crystal & system & theory & remark & binding energy offset of the hafnium 4f7/2 photoemission peak from the substrate's own peak [eV] \\
\hline
bare monoclinic HfO2(001) & surface Hf atom (bonded to 4 O, and to F of the adsorbate; 0.9 Å below the adsorbate-free surface's top heavy atom) beside intact adsorbed BF3, coverage 0.95 per nm² & HSE06 ΔSCF on r2SCAN+rVV10 geometries & its lab check passed, but had no case like this; the surface is metastable, as it has a lower form; partly dissociated, with a bond stretched by over 18%; at best metastable, as a reacted form is lower; a bond of the surface opens; less sure for a transition metal in a compound & 0.29 \\